Calculated properties

We ran HLE16 on Ag2CdGeS3Se (Cm) and found that its electron band mass is 0.27 m_0.

We ran PET-OMat-S (machine-learned potential) on monoclinic InGa3P2Bi2 (Pm) and found that its formation energy is 0.0 eV per atom.

When triclinic PbMgSeS (P1) is calculated with HISS, the electron band mass is 0.45 m_0.

We ran GGA-PBEsol on cubic Ti3HfCN3 (Pm-3m) and found that its formation energy is -1.7 eV per atom.